Calculated properties

Formula, Case, Theory, Remark, s-channel spin population in the atom's projector augmented-wave sphere [electrons], p contribution to the atom's net spin in its projector augmented-wave (PAW) sphere [electrons], Local d spin magnetization in the PAW sphere [electrons]
amorphous-phase InGaZnO₄, "Zn atom (neighbours O at 1.91, 1.93 and 2.01 Å; nearest metal Zn at 2.90 Å; 2.15 Å from the defect) at an O vacancy with one H 3.5 Å away (charge 0; as H on metal; the missing O was bonded to 1 In, 1 Ga and 2 Zn; the metals nearest to the vacant site are Zn at 1.6 Å, Ga at 2.1 Å, Zn at 2.2 Å, Zn at 2.2 Å and Zn at 3.6 Å)", HSE06 on r²SCAN geometries, a learned potential made the glass; this form is never the stable one in HSE06, 0.004, 0.010, 0.005